DFT results

[DFT-PBEsol] Ta₂SnTe₆ (C2/m, monoclinic) (remark: doubtful: it includes the strain energy of another functional's geometry): formation energy = -0.33 eV per atom